Crystal & System & Theory & Remark & r(Rh-H) [Å] & Lower end of the Rh–Rh bond-length range [Å] & Largest bonded Rh–Rh distance [Å] & Length of the Rh-C bond to the adsorbed species [Å] \\
\hline
Rh(111) (clean surface) & surface Rh atom (bonded to H and 9 Rh, and to C of the adsorbate; 0.1 Å above the adsorbate-free surface's top heavy atom) beside intact adsorbed CH2, coverage 1.01 per nm² & r2SCAN+rVV10 & at best metastable, as a reacted form is lower & 1.78 & 2.64 & 2.73 & 2.16 \\